DFT results

tetragonal Cu₂FeGeS₄ (space group #82) by DFT (r2SCAN) -> shear modulus 35.2 GPa, Young's modulus 92.3 GPa, Poisson ratio 0.31, density 4.32 g/cm³, hydrostatic bulk modulus 81.1 GPa, universal anisotropy index 0.87 [expt.: Cu2FeGeS4 (tetragonal, I-42m): density = 4.26 g/cm³ (X-ray density)]
triclinic In₄Ga (space group #2) by DFT (r2SCAN) -> volume 24.8 Å³/atom
K2Sn2Ge2O7 (space group P-3m1), 119Sn Mössbauer spectrum by DFT (r2SCAN) -> isomer shift against CaSnO3 or SnO2 (Sn) 2.51 mm/s, quadrupole splitting (Sn) 2.13 mm/s, field gradient Vzz (Sn) -25.8 ×10²¹ V/m², field gradient's asymmetry (Sn) 0.00
tetragonal Sc₂HfAuN (space group #123) by DFT (r2SCAN) -> states at the Fermi level 0.41 per eV per atom
tetragonal Mg₆InSn (space group #123) by DFT (r2SCAN) -> shear modulus 25.7 GPa, Young's modulus 65.1 GPa, Poisson ratio 0.27, density 3.55 g/cm³, hydrostatic bulk modulus 46.4 GPa, universal anisotropy index 0.03
hexagonal Ac₃AlVS₇ (space group #173) by DFT (r2SCAN) -> mean Bader basin volume (Al) 4.9 Å³, mean Bader basin volume (Ac) 24.2 Å³, mean Bader basin volume (V) 11.1 Å³, mean Bader basin volume (S) 29.5 Å³
cubic Ra₂YbTaO₆ (space group #225) by DFT (r2SCAN) -> energy above hull 0.0 meV/atom, cohesive energy 6.31 eV/atom, density 9.81 g/cm³, formation energy with spin-orbit coupling -3.320 eV/atom
Pt2AuIn (space group P4/mmm) by DFT (r2SCAN) -> volume 16.8 Å³/atom
orthorhombic TaWIr₂ (space group #51) by DFT (r2SCAN) -> formation energy -0.49 eV/atom
orthorhombic Mg₃RhGa₂ (space group #71) by DFT (r2SCAN) -> formation energy -0.36 eV/atom
tetragonal RhIr₂Pt (space group #99) by DFT (r2SCAN) -> states at the Fermi level 0.98 per eV per atom
SrSbS3 (space group C2/m) by r2SCAN+rVV10 -> density 3.77 g/cm³
tetragonal FePd₂Pt₂ (space group #139) by DFT (r2SCAN) -> unscreened plasma energy of free electrons 6.13 eV, plasmonic quality −ε1/ε2 at 633 nm 0.77, sunlight absorbed by an opaque piece 26 %, daylight through a 10 nm film 19 %, mean interband ε2 from 800 to 2500 nm 61
trigonal MgMnIrO₆ (space group #163) by r2SCAN+U -> formation energy -1.54 eV/atom
monoclinic SbP₂ (space group #12) by r2SCAN+rVV10 -> wavelength (dip in reflectance) 440 nm, reflectance (dip in reflectance) 41 %
orthorhombic ScPd₄Au (space group #65) by DFT (r2SCAN) -> colour CIELAB (L*) 80, colour CIELAB (a*) -3, colour CIELAB (b*) -1, colour CIELAB (C*) 3
orthorhombic Er₂Ni₂In (space group #65) by DFT (r2SCAN) -> plasma frequency 4.56 eV, rms Fermi velocity 5.64 ×10⁵ m/s, resistivity times mean free path 14.0 ×10⁻¹⁶ Ω m², lowest plasma frequency 2.86 eV, highest plasma frequency 5.39 eV, resistivity times mean free path along best axis 9.98 ×10⁻¹⁶ Ω m²
Ba5In2Sb6 (space group Pbam) by r2SCAN+rVV10 -> gap slope with pressure -1.8 meV/GPa, calculated gap slope with log volume 0.06 eV, calculated least direct gap slope with log volume 0.08 eV, hydrostatic bulk modulus 34.0 GPa
EuDyCuS3 (space group Pnma) by r2SCAN shifted to the HSE06 gap (remark: 4f levels left out) -> calculated onset above band gap 0.00 eV, onset of direct absorption at 10 per μm 1.65 eV, direct absorption at 589 nm 9.9 per μm, efficiency of an ideal solar cell 0.5 μm thick by direct absorption 31.9 %
monoclinic PdPt₂Ga₂ (space group #12) by DFT (r2SCAN) -> volume 15.9 Å³/atom
orthorhombic CaV₂O₄ (space group #20) by r2SCAN+U -> gap slope with pressure -5.7 meV/GPa, calculated gap slope with log volume 1.04 eV, calculated least direct gap slope with log volume 1.15 eV, log moment slope with log volume 0.27, hydrostatic bulk modulus 183 GPa
ZrTiCo4 (space group F-43m) by r2SCAN+SOC -> spin magnetisation 0.60 T
tetragonal WMoPt₄ (space group #123) by DFT (r2SCAN) -> states at Fermi level with spin-orbit coupling 0.61 per eV per atom
tetragonal Zn₄MnTe₄Se (space group #82) by r2SCAN+rVV10 -> distance to the next valence band of its spin 0.00 eV